Computed values

compound  theory  remark  segregation energy from its most stable site in bulk Ag (negative if bound) [eV]
Te diffusion along the Σ5 (210)[001] symmetric tilt grain boundary in fcc Ag  RPBE  the same calculation in r2SCAN missed its lab check  -0.47